Calculated properties

Calculations on CaBi2O2F (P-3m1) with r²SCAN+rVV10 yield a formation energy per atom of -2.10 eV atom⁻¹.

Calculations on Ta2O3F4 (P4/m) with HSE06 yield a formation energy per atom of -3.20 eV atom⁻¹.